Sn at the Σ7 (321)[-111] symmetric tilt grain boundary in fcc Ir (one solute atom per 0.83 nm²) was studied in RPBE (remark: only its sign in r2SCAN was checked against measurements), where its free-surface minus interface segregation energy per solute atom (Rice-Wang, negative = embrittling), with the most stable site on either fracture surface equals -2.28 eV.